Computed values

a regular As-As bond with added O near the interface of Al2O3 on As-terminated GaAs(001), 1.0 Å into the GaAs from interface 1, the upper As-terminated (001) face of GaAs against Al2O3; TASK (remark: one site in one model; shallow levels aren't counted; the passivant doesn't stay bonded at the defect; the defect moves or rebonds away from this site; includes a wider rearrangement of the stack); stable charge state at the VBM of GaAs: 0.00 e; stable defect charge state at EF = EC of GaAs: -2 e